DFT results

| Crystal | System | Theory | Remark | Result |
|---|---|---|---|---|
| H-covered Rh(100) at a coverage of 3.5 H atoms/nm², starting from the clean surface | reaction H(g) → H(surface), 1.15 nm² cell | RPBE//r2SCAN+rVV10 | r2SCAN+rVV10 missed its lab check | coverage-averaged reaction energy, 0 → this coverage -2.65 eV |
| Si(111) terminated with 1 ML H (one per top Si atom) and carrying an extra 5.2 H/nm² | reaction 1/2 H2(g) → H(surface), 1.15 nm² cell | RPBE//r2SCAN+rVV10 | r2SCAN+rVV10 missed its lab check on metals; a rebuilt layer, which a real surface needn't reach | mean energy change of the reaction on going from 3.5 nm⁻² to this coverage 0.01 eV |